DFT results

According to r2SCAN+D4, orthorhombic AuS$_{2}$I in Pnnm has a heat of formation of 0.04 eV/atom.
When MgMoO4 (monoclinic, C2/m) is measured, the formation enthalpy is -1400.4 kJ/mol (298 K). At the r2SCAN+U level, monoclinic magnesium molybdenum oxide MgMoO$_{4}$ in C2/m shows a heat of formation of -2.37 eV/atom.
According to r²SCAN, tetragonal ordered LiGe$_{0.5}$Si$_{0.5}$ in P4/mmm has a heat of formation of -0.18 eV/atom.
At the r²SCAN level, orthorhombic ordered Na$_{0.5}$Li$_{0.5}$SrAs in Ibam shows a heat of formation of -1.10 eV/atom.
At the r²SCAN level, monoclinic K$_{3}$Ca(PO$_{4}$)$_{2}$ in C2/m shows a heat of formation of -2.55 eV/atom.
According to HSEsol, tetragonal beryllium selenide BeSe in P4$_{2}$/mnm has a heat of formation of -0.90 eV/atom.
At the r²SCAN level, monoclinic calcium gadolinium iodide Ca$_{4}$Gd$_{3}$I$_{17}$ in Cm shows a heat of formation of -1.69 eV/atom.
At the r2SCANh level, lithium zinc aluminum sulfide (Li3ZnAlS4) in Pna2_1 shows a heat of formation of -1.38 eV/atom.
According to PBE, rhombohedral LaPt$_{2}$Al intermetallic in R-3m has a heat of formation of -1.11 eV/atom.
At the r²SCAN level, monoclinic thallium bismuth fluoride TlBiF$_{4}$ in P2$_{1}$/m shows a heat of formation of -2.38 eV/atom.
According to r2SCAN+rVV10, tetragonal chromium titanium oxide CrTiO$_{4}$ in I-4m2 has a heat of formation of -2.71 eV/atom.
According to HSE06, LiCaAlF6 in P312 has a heat of formation of -3.74 eV/atom.
According to r2SCAN+rVV10, Nd2MoO6 in I41/acd has a heat of formation of -3.17 eV/atom.
According to r²SCAN, Cu3TaSe2S2 in Cmm2 has a heat of formation of -0.66 eV/atom.
In experiments on N2H3I3 (Pnma), the formation enthalpy is 146 kJ/mol (298 K). At the r2SCAN+D4 level, monoclinic N$_{2}$H$_{3}$I$_{3}$ in P2$_{1}$/m shows a heat of formation of 0.11 eV/atom.
At the r²SCAN level, hexagonal Y$_{3}$Ni$_{2}$PtAl$_{3}$ intermetallic in P-62m shows a heat of formation of -0.77 eV/atom.